Calculated properties

Ca$_3$AgAu [Pm]; r2SCAN meta-GGA; electronic density of states at the Fermi level N(E$_F$): 0.57 per eV per atom
CaLa4Zn5 [P4/mmm]; r2SCAN meta-GGA; electronic density of states at the Fermi level N(E$_F$): 0.77 per eV per atom
BaAgIn$_2$ [R-3m]; r2SCAN meta-GGA; electronic density of states at the Fermi level N(E$_F$): 0.62 per eV per atom
Cu2Ag3Au3 [Immm]; r2SCAN meta-GGA; electronic density of states at the Fermi level N(E$_F$): 0.27 per eV per atom
Ba$_2$Pt$_7$In$_{12}$ [P-6]; r2SCAN meta-GGA; electronic density of states at the Fermi level N(E$_F$): 0.35 per eV per atom
Y$_3$Mg$_3$Pd$_2$Al [P-62m]; r2SCAN meta-GGA; electronic density of states at the Fermi level N(E$_F$): 0.79 per eV per atom
Pt5CuAg2 [I4/mmm]; r2SCAN meta-GGA; electronic density of states at the Fermi level N(E$_F$): 0.79 per eV per atom
Ag$_7$S$_2$F$_2$ [C2/m]; r2SCAN meta-GGA; electronic density of states at the Fermi level N(E$_F$): 0.088 per eV per atom
Hf$_4$Fe$_4$Si$_7$ [I4/mmm]; r2SCAN meta-GGA; electronic density of states at the Fermi level N(E$_F$): 0.35 per eV per atom
Fe$_{13}$Pt$_3$ [Amm2]; r2SCAN meta-GGA; electronic density of states at the Fermi level N(E$_F$): 0.53 per eV per atom
LuPtAs [P6$_3$/mmc]; r2SCAN meta-GGA; electronic density of states at the Fermi level N(E$_F$): 0.20 per eV per atom
ordered Ba$_{0.5}$Ca$_{0.5}$RuGe [P4mm]; r2SCAN meta-GGA; electronic density of states at the Fermi level N(E$_F$): 0.43 per eV per atom